DFT results

At the optB88-vdW//rev-vdW-DF2 level, HCO adsorbed on a Si-terminated ZrSi2(021) slab (axes c < a < b) (remark: the same calculation in rev-vdW-DF2 missed its lab check) shows a formation energy relative to CH4(g), H2O(g) and H2(g) of 1.08 eV.
At the rev-vdW-DF2 level, atomic O on acac-precovered Ir(211) (1.6 acac/nm²) (1.82 nm² cell, acac: acetylacetonate) (remark: this method missed its lab check on clean surfaces; the layer has a lower arrangement that the search missed; the search may have missed a lower arrangement of the layer) shows a reaction energy of formation from gaseous H2O and gaseous H2 of -0.14 eV.
At the optB88-vdW//rev-vdW-DF2 level, atomic H adsorbed on Ru/Si-terminated CsCl-type RuSi(110) precovered with 10.3 H per nm² (in-plane cell area 0.97 nm²) (remark: the same calculation in rev-vdW-DF2 missed its lab check on clean surfaces; an adsorbed state may be short-lived) shows an E_form (ref. H2(g)) of 0.01 eV and a ΔΔE_ads vs. clean surface (positive = weaker binding) of 0.20 eV.
At the HSE06 (relaxed in HSE06) level, a single H₂O (molecular or dissociated into 2 OH) in a-InGaO (In:Ga = 2:1) (at a site beside a void where it rests at charge 0 as two hydroxyls, with O bonded to Ga at 2.05 Å, In at 2.15 Å, In at 2.35 Å, and O bonded to Ga at 2.10 Å, In at 2.13 Å, In at 2.23 Å, Fermi level at the conduction band minimum, against water vapour) (remark: a learned potential made the glass; not checked against measurements, and a related check on crystals missed; without dispersion; one site in one model) shows a ΔEf (charge 0) of -0.36 eV.
At the RPBE//rev-vdW-DF2 level, CHCCHCHC adsorbed on the Al/Cu-terminated (001) surface of η2-CuAl, indexed with b < c < a (remark: the same calculation in rev-vdW-DF2 missed its lab check) shows a reaction energy of formation from gaseous CH4 and gaseous H2 of 8.01 eV.
According to HISS, a near-interface As vacancy at Al2O3 on As-terminated GaAs(001) (3.6 Å into the GaAs from interface 1, the upper As-terminated (001) face of GaAs against Al2O3, at a site bonded to 4 Ga, Fermi level at the VBM of GaAs, against grey As) (remark: one site in one model; includes a wider rearrangement of the stack; the defect moves or rebonds away from this site; not checked against measurements) has a ΔEf, charge state +1 of 2.64 eV.
According to HSE06 hybrid DFT, a vacant O site near the interface of the HfO2/SiO2 stack on the (110) face of Si (1.2 Å into the amorphous SiO2 from interface 1, the upper (110) face of Si against SiO2, at a site bonded to 2 Si, Fermi level at the VBM of Si, against O2 molecules) (remark: one site in one model; not converged with the cell's size; not checked against measurements) has a ΔEf, charge state +1 of 6.12 eV.
According to HSE06 hybrid DFT, V_N defect in the interface region of Al2SiO5 on GaN(0001) (1.5 Å into the GaN from interface 1, the Ga face, (0001), of GaN against Al2SiO5, at a site bonded to 4 Ga, Fermi level at the VBM of GaN, against N2 molecules) (remark: one site in one model; the defect moves or rebonds away from this site; includes a wider rearrangement of the stack; not converged with the cell's size; not checked against measurements) has a ΔEf, charge state +3 of -4.22 eV and a ΔEf, charge state +2 of -1.54 eV.
According to r2SCAN+rVV10//rev-vdW-DF2, the Rh(CH2CHCH)(CO)2 adsorbate on Rh(100) (remark: the same calculation in rev-vdW-DF2 missed its lab check) has an E_form using solid Rh and CH4, H2O and H2 gases as references of 4.63 eV.
At the HSE06 hybrid DFT level, interstitial O near SiO2 on Si-strained Si0.5Ge0.5(001) (0.9 Å into the Si0.5Ge0.5 from interface 2, bonded to 1 Ge + 1 Si at charge 0, bonded to 2 Si at charge -2, Fermi level at the VBM of Si0.5Ge0.5, against O2 molecules) (remark: one site in one model; its rebonding leaves an atom further out short of a bond; its depth differs with its charge; not checked against measurements) shows a ΔEf, charge state -1 of -1.53 eV and a ΔEf, charge state -2 of -0.69 eV.
According to r2SCAN meta-GGA, the O-site F dopant in amorphous InGaZnO (In/Ga/Zn = 2/1/1) (in place of O that was bonded to Ga at 1.86 and 1.88 Å, Zn at 2.10 Å and In at 2.14 Å, Fermi energy at the conduction band edge, with respect to ½F2 and ½O2) (remark: a learned potential made the glass; not checked against measurements; one site in one model; includes a lasting rearrangement of the glass) has a ΔEf (charge +1) of -0.52 eV.
According to optB88-vdW//rev-vdW-DF2, SiH2I on Si-terminated NiSi2(111) with 1.7 preadsorbed PF3 per nm² (in-plane cell area 1.15 nm²) (remark: the same calculation in rev-vdW-DF2 missed its lab check on clean surfaces; an adsorbed state may be short-lived) has a formation energy relative to SiH4(g), HI(g) and H2(g) of -1.79 eV and a ΔΔE_ads vs. clean surface (positive = weaker binding) of -0.17 eV.